{"formula": "LiLaIn₆", "sg": "P4/mmm, No. 123", "case": "neutral In vacancy defect (next to 8 In and 4 La), calculated in a cell of 32 atoms", "xc": "GGA-PBE", "DOS near E_F (about ±0.4 eV) [states/eV per atom]": 0.465}
{"formula": "LaIrSi3", "sg": "I4mm", "case": "Pd substituting for Ir, 1 in 5", "xc": "GGA-PBEsol", "DOS near E_F (about ±0.4 eV) [states/eV per atom]": 0.330}
{"formula": "TiSnS4", "sg": "P2/m", "xc": "r2SCAN meta-GGA", "DOS near E_F (about ±0.4 eV) [states/eV per atom]": 0.135}
{"formula": "Si₅C₃Ge₂", "sg": "Cm, No. 8", "xc": "PBE+D3(BJ)", "DOS near E_F (about ±0.4 eV) [states/eV per atom]": 0.173}
{"formula": "Ti₂HfCN₂", "sg": "P3m1, No. 156", "case": "substitutional W impurity at the Hf site, site fraction 1/4", "xc": "vdW-DF2", "DOS near E_F (about ±0.4 eV) [states/eV per atom]": 0.390}
{"formula": "ordered Si₁.₅Ge₀.₅C", "sg": "Pm, No. 6", "xc": "GGA-PBE", "DOS near E_F (about ±0.4 eV) [states/eV per atom]": 0.107, "enthalpy of mixing ΔH_mix from the Pm end members SiGe and SiC [meV/atom]": 17.31}
{"formula": "β-Sn", "xc": "GGA-PBEsol", "DOS near E_F (about ±0.4 eV) [states/eV per atom]": 0.471}
{"formula": "KMn₂As₂", "sg": "I4/mmm, No. 139", "case": "substitutional Cu impurity at the Mn site, site fraction 1/10", "xc": "DFT-LDA", "DOS near E_F (about ±0.4 eV) [states/eV per atom]": 0.554, "spin polarization P close to the Fermi level [%]": 12.66, "total magnetization of the cell [μ_B]": 2.288, "maximum atom-resolved spin moment [μ_B]": 3.600}
{"formula": "Heusler Co₂MnGa", "case": "neutral Co vacancy defect, calculated in a cell of 32 atoms", "xc": "GGA-PBEsol", "DOS near E_F (about ±0.4 eV) [states/eV per atom]": 0.855, "spin polarization P close to the Fermi level [%]": 43.91, "maximum atom-resolved spin moment [μ_B]": 2.742}
{"formula": "TaWN₂", "sg": "Pmm2, No. 25", "case": "neutral Ta vacancy defect (site 2 of 2), calculated in a cell of 24 atoms", "xc": "GGA-PBE", "DOS near E_F (about ±0.4 eV) [states/eV per atom]": 0.298}
{"formula": "ordered GaP₀.₅Sb₀.₅", "sg": "P3m1, No. 156", "case": "neutral Sb on the P site, calculated in a cell of 36 atoms", "xc": "PBE+D3(BJ)", "DOS near E_F (about ±0.4 eV) [states/eV per atom]": 0.074}
{"formula": "Ag₃Pd", "sg": "Pm-3m, No. 221", "xc": "r2SCAN meta-GGA", "DOS near E_F (about ±0.4 eV) [states/eV per atom]": 0.250}
{"formula": "NiAs-type CrTe", "case": "(11-20) facet, 10.1-Å-thick slab", "xc": "DFT-LDA", "DOS near E_F (about ±0.4 eV) [states/eV per atom]": 0.731, "spin polarization P close to the Fermi level [%]": 19.89, "maximum atom-resolved spin moment [μ_B]": 3.350}
{"formula": "MnFeAuAl", "sg": "F-43m", "case": "neutral Mn vacancy, 32-atom cell", "xc": "GGA-PBEsol", "DOS near E_F (about ±0.4 eV) [states/eV per atom]": 0.656, "spin polarization P close to the Fermi level [%]": -7.40, "total magnetization of the cell [μ_B]": 36.35, "maximum atom-resolved spin moment [μ_B]": 3.069}
{"formula": "C15 ThIr₂", "xc": "TPSS", "DOS near E_F (about ±0.4 eV) [states/eV per atom]": 0.831}
{"formula": "VWCo2Si2", "sg": "Pmc21", "case": "Ni substituting for Co (12-fold site), 12.5% Ni", "xc": "GGA-PBEsol", "DOS near E_F (about ±0.4 eV) [states/eV per atom]": 0.703}
{"formula": "WTaO₄", "sg": "P-42₁m, No. 113", "xc": "GGA-PBE", "DOS near E_F (about ±0.4 eV) [states/eV per atom]": 0.383}
{"formula": "ordered MoTa₀.₅Nb₀.₅O₄", "sg": "Cmm2, No. 35", "xc": "r2SCAN meta-GGA", "DOS near E_F (about ±0.4 eV) [states/eV per atom]": 0.375}
{"formula": "HfNbTi₂O₈", "sg": "P1, No. 1", "xc": "DFT-LDA", "remark": "doubtful", "DOS near E_F (about ±0.4 eV) [states/eV per atom]": 0.297}
{"formula": "LuNi₂B₂C", "sg": "I4/mmm, No. 139", "xc": "GGA-PBE", "DOS near E_F (about ±0.4 eV) [states/eV per atom]": 0.381}
{"formula": "NaAgSn", "sg": "P6₃/mmc, No. 194", "xc": "PBE+D3(BJ)", "DOS near E_F (about ±0.4 eV) [states/eV per atom]": 0.371}
{"formula": "NbSSe", "sg": "P-6m2", "case": "neutral S interstitial, 36-atom cell", "xc": "GFN1-xTB (tight binding)", "DOS near E_F (about ±0.4 eV) [states/eV per atom]": 0.906}
{"formula": "YTaMo3W", "sg": "R3m", "xc": "r2SCAN meta-GGA", "DOS near E_F (about ±0.4 eV) [states/eV per atom]": 0.514}
{"formula": "Hf2ZrCN", "sg": "R3m", "case": "B substituting for C, 14.3% B", "xc": "GGA-PBE", "DOS near E_F (about ±0.4 eV) [states/eV per atom]": 0.521}
{"formula": "NiAs-type PtBi", "sg": "P6₃/mmc, No. 194", "case": "substitutional Pb impurity at the Bi site, site fraction 1/16", "xc": "GGA-PBEsol", "DOS near E_F (about ±0.4 eV) [states/eV per atom]": 0.461}
{"formula": "SrPd2As2", "sg": "P4/nmm", "xc": "GGA-PBE", "DOS near E_F (about ±0.4 eV) [states/eV per atom]": 0.487}
{"formula": "Bi2MnFeO6", "sg": "R3", "xc": "GGA-PBEsol", "DOS near E_F (about ±0.4 eV) [states/eV per atom]": 0.345, "spin polarization P close to the Fermi level [%]": -88.81, "maximum atom-resolved spin moment [μ_B]": 3.470}
{"formula": "CoIr₃", "sg": "Pm-3m, No. 221", "xc": "GGA-PBEsol", "DOS near E_F (about ±0.4 eV) [states/eV per atom]": 1.410, "Voigt–Reuss–Hill shear modulus [GPa]": 212.7, "isotropic Young's modulus in the Voigt–Reuss–Hill (VRH) scheme [GPa]": 533.6, "mixing enthalpy (reference states: Ir and Co, both in space group Fm-3m) [meV/atom]": 36.68, "isotropic Poisson ratio (VRH)": 0.254, "longitudinal sound speed in the polycrystalline material [km s⁻¹]": 5.675}
{"formula": "ScBS₃", "sg": "I-4m2, No. 119", "xc": "GGA-PBEsol", "remark": "doubtful", "DOS near E_F (about ±0.4 eV) [states/eV per atom]": 0.176}
{"formula": "L21 Co₂CrSi", "xc": "rSCAN", "DOS near E_F (about ±0.4 eV) [states/eV per atom]": 0.413, "spin polarization P close to the Fermi level [%]": 99.09, "maximum atom-resolved spin moment [μ_B]": 2.059}
{"formula": "SrAg₄Sb₂", "sg": "R-3m, No. 166", "xc": "DFT-LDA", "DOS near E_F (about ±0.4 eV) [states/eV per atom]": 0.155}
{"formula": "ZrTi₂C₃", "sg": "P-3m1, No. 164", "case": "substitutional B impurity at the C site (next to 3 Ti and 3 Zr), site fraction 1/12", "xc": "GGA-PBE", "DOS near E_F (about ±0.4 eV) [states/eV per atom]": 0.195}